Computed values

Within HSE06 + spin-orbit coupling, n-type conduction in C5H6BiCl4N [Cc] is found to have a highest power factor normalised by the relaxation time at 300 K of 5.4 ×10¹⁰ W/(m K² s), a highest power factor normalised by the relaxation time at 600 K of 8.4 ×10¹⁰ W/(m K² s) and a highest power factor normalised by the relaxation time at 900 K of 8.6 ×10¹⁰ W/(m K² s).
Within r²SCAN+U, Mg3Ni5O8 [R-3m] (T/K = 300) is found to have a cubic anharmonic force as a percentage of the harmonic force at classical thermal displacements of 16 and a percent of heat-carrying phonon scattering due to four-phonon processes of 4.